First-principles data

With r2SCAN meta-GGA, we obtain for an In atom (bonded to 6 O; 3.99 Å from the defect) at interstitial H (charge -1; as H on metal; nearest metals Zn at 1.5 Å, Ga at 2.5 Å, Ga at 2.7 Å, In at 2.9 Å and Ga at 3.0 Å) in amorphous InGaZnO4 generated with a cooling rate of 3 K/ps (remark: not checked against measurements; a learned potential made the glass; usually not the lowest form at this charge; includes a lasting rearrangement of the glass; without the cell's charged background, about 0.2 eV higher per unit of positive charge; with the core hole its sign may differ) an In 1s binding energy shift in the initial-state approximation, relative to the In mean in the pristine film of 0.27 eV and an initial-state contribution to the In 1s binding energy shift, referenced to the same atom with no defect present of 0.01 eV.
With r2SCAN meta-GGA, we obtain for an In atom (bonded to 5 O and 1 H; to 5 O without the defect; 2.07 Å from the defect) at an O vacancy holding two H (charge 0; as two H on metals; the missing O was bonded to 1 In and 2 Zn; nearest metals Zn at 2.2 Å, In at 2.2 Å, Zn at 2.4 Å, In at 2.9 Å and Zn at 3.2 Å) in a-In–Ga–Zn–O with cation ratio In:Ga:Zn = 2:1:3 (remark: not checked against measurements; a learned potential made the glass; with the core hole its sign may differ) an In 1s binding energy shift in the initial-state approximation, relative to the In mean in the pristine film of 0.04 eV and an initial-state contribution to the In 1s binding energy shift, referenced to the same atom with no defect present of -0.10 eV.
Calculations on an In atom (bonded to 5 O; to 6 O without the defect; 3.13 Å from the defect) at interstitial H (charge +1; as a hydroxyl; nearest metals Zn at 2.5 Å, In at 2.7 Å, Zn at 2.7 Å, In at 2.8 Å and Zn at 2.8 Å) in a-In–Ga–Zn–O with cation ratio In:Ga:Zn = 3:1:1 with r2SCAN meta-GGA (remark: not checked against measurements; a learned potential made the glass; without the cell's charged background, about 0.2 eV higher per unit of positive charge; with the core hole its sign may differ) yield an In 1s binding energy shift in the initial-state approximation, relative to the In mean in the pristine film of 0.13 eV and an initial-state contribution to the In 1s binding energy shift, referenced to the same atom with no defect present of -0.09 eV.
With r2SCAN meta-GGA, we obtain for an In atom (bonded to 6 O; 3.91 Å from the defect) at an O vacancy holding one H (charge -1; as H on metal; the missing O was bonded to 4 In; nearest metals In at 1.7 Å, In at 1.9 Å, In at 2.2 Å, In at 3.1 Å and In at 3.7 Å) in a-In–Ga–Zn–O with cation ratio In:Ga:Zn = 10:1:1 (remark: not checked against measurements; a learned potential made the glass; it may ionize in a larger cell; metals trap two of the electrons, and in HSE06 such forms are almost never as stable as charge +1; without the cell's charged background, about 0.2 eV higher per unit of positive charge; with the core hole its sign may differ) an In 1s binding energy shift in the initial-state approximation, relative to the In mean in the pristine film of 0.04 eV and an initial-state contribution to the In 1s binding energy shift, referenced to the same atom with no defect present of 0.01 eV.
Calculations on an In atom (bonded to 6 O; 2.61 Å from the defect) at interstitial H (charge +1; as a hydroxyl; nearest metals In at 2.6 Å, Ga at 2.6 Å, In at 2.6 Å, Ga at 2.6 Å and In at 2.9 Å) in a-In–Ga–Zn–O with cation ratio In:Ga:Zn = 2:1:1 with r2SCAN meta-GGA (remark: not checked against measurements; a learned potential made the glass; includes a lasting rearrangement of the glass; without the cell's charged background, about 0.2 eV higher per unit of positive charge; with the core hole its sign may differ) yield an In 1s binding energy shift in the initial-state approximation, relative to the In mean in the pristine film of -0.07 eV and an initial-state contribution to the In 1s binding energy shift, referenced to the same atom with no defect present of 0.04 eV.
With r2SCAN meta-GGA, we obtain for an In atom (bonded to 6 O; 2.61 Å from the defect) at interstitial H (charge -1; as a hydroxyl; nearest metals Zn at 2.0 Å, Zn at 2.2 Å, Zn at 2.6 Å, In at 2.6 Å and Zn at 2.7 Å) in amorphous indium-zinc oxide (1:3 In:Zn) (remark: not checked against measurements; a learned potential made the glass; it may ionize in a larger cell; metals trap two of the electrons, and in HSE06 such forms are almost never as stable as charge +1; without the cell's charged background, about 0.2 eV higher per unit of positive charge; with the core hole its sign may differ) an In 1s binding energy shift in the initial-state approximation, relative to the In mean in the pristine film of 0.19 eV and an initial-state contribution to the In 1s binding energy shift, referenced to the same atom with no defect present of -0.10 eV.
With r2SCAN meta-GGA, we obtain for an In atom (bonded to 6 O; 3.87 Å from the defect) at interstitial H (charge -1; as a hydroxyl; nearest metals Zn at 2.4 Å, Zn at 2.4 Å, In at 2.7 Å, In at 2.7 Å and Ga at 2.7 Å) in a-In–Ga–Zn–O with cation ratio In:Ga:Zn = 5:1:3 (remark: not checked against measurements; a learned potential made the glass; it may ionize in a larger cell; metals trap two of the electrons, and in HSE06 such forms are almost never as stable as charge +1; without the cell's charged background, about 0.2 eV higher per unit of positive charge; with the core hole its sign may differ) an In 1s binding energy shift in the initial-state approximation, relative to the In mean in the pristine film of 0.31 eV and an initial-state contribution to the In 1s binding energy shift, referenced to the same atom with no defect present of 0.11 eV.
With r2SCAN meta-GGA, we obtain for an In atom (bonded to 5 O; 2.45 Å from the defect) at interstitial H (charge +1; as a hydroxyl; nearest metals In at 2.5 Å, In at 2.6 Å, In at 2.8 Å, In at 2.9 Å and In at 2.9 Å) in amorphous In-Ga oxide (In:Ga = 3:1) (remark: not checked against measurements; a learned potential made the glass; without the cell's charged background, about 0.2 eV higher per unit of positive charge; with the core hole its sign may differ) an In 1s binding energy shift in the initial-state approximation, relative to the In mean in the pristine film of 0.06 eV and an initial-state contribution to the In 1s binding energy shift, referenced to the same atom with no defect present of 0.38 eV.
Calculations on an In atom (bonded to 7 O; to 6 O without the defect; 2.94 Å from the defect) at interstitial H (charge -1; as a hydroxyl; nearest metals Ga at 2.3 Å, In at 2.5 Å, In at 2.7 Å, In at 2.7 Å and In at 2.9 Å) in amorphous indium-gallium oxide (1:1 In:Ga) with r2SCAN meta-GGA (remark: not checked against measurements; a learned potential made the glass; metals trap two of the electrons, and in HSE06 such forms are almost never as stable as charge +1; without the cell's charged background, about 0.2 eV higher per unit of positive charge; with the core hole its sign may differ) yield an In 1s binding energy shift in the initial-state approximation, relative to the In mean in the pristine film of 0.04 eV and an initial-state contribution to the In 1s binding energy shift, referenced to the same atom with no defect present of -0.04 eV.
Calculations on an In atom (bonded to 5 O; 3.09 Å from the defect) at interstitial H (charge -1; as H on metal; nearest metals In at 1.7 Å, In at 3.1 Å, In at 3.3 Å, Ga at 3.6 Å and Zn at 3.7 Å) in a-In–Ga–Zn–O with cation ratio In:Ga:Zn = 3:1:2 with r2SCAN meta-GGA (remark: not checked against measurements; a learned potential made the glass; usually not the lowest form at this charge; without the cell's charged background, about 0.2 eV higher per unit of positive charge; with the core hole its sign may differ) yield an In 1s binding energy shift in the initial-state approximation, relative to the In mean in the pristine film of 0.32 eV and an initial-state contribution to the In 1s binding energy shift, referenced to the same atom with no defect present of -0.04 eV.
With r2SCAN meta-GGA, we obtain for an In atom (bonded to 6 O; 3.97 Å from the defect) at interstitial H (charge +1; as a hydroxyl; nearest metals Ga at 2.4 Å, In at 2.7 Å, Ga at 2.8 Å, Ga at 3.0 Å and In at 3.2 Å) in amorphous indium-gallium oxide (2:1 In:Ga) (remark: not checked against measurements; a learned potential made the glass; without the cell's charged background, about 0.2 eV higher per unit of positive charge; with the core hole its sign may differ) an In 1s binding energy shift in the initial-state approximation, relative to the In mean in the pristine film of 0.10 eV and an initial-state contribution to the In 1s binding energy shift, referenced to the same atom with no defect present of -0.04 eV.
With r2SCAN meta-GGA, we obtain for an In atom (bonded to 5 O; 3.35 Å from the defect) at an O vacancy (charge 0; the missing O was bonded to 4 Zn; nearest metals Zn at 1.5 Å, Zn at 1.8 Å, Zn at 2.0 Å, Zn at 2.4 Å and Zn at 3.2 Å) in amorphous indium-zinc oxide (1:5 In:Zn) (remark: not checked against measurements; a learned potential made the glass; with the core hole its sign may differ) an In 1s binding energy shift in the initial-state approximation, relative to the In mean in the pristine film of 0.46 eV and an initial-state contribution to the In 1s binding energy shift, referenced to the same atom with no defect present of 0.01 eV.